Simulation summary

At the DFT (r2SCAN) level, CrTa17N9 (P1) shows a largest atomic moment of 2.19 μB, a magnetisation of 0.00 T, a size of the spin polarisation at Fermi level of 0.00 % and a lead of parallel spins over the best other order of -44 meV per magnetic atom. At the r2SCAN+rVV10 level, lanthanum monofluoride (P321) (remark: the magnetic order is undecided) shows a largest atomic moment of 0.06 μB, a magnetisation of 0.01 T and a size of the spin polarisation at Fermi level of 2 %.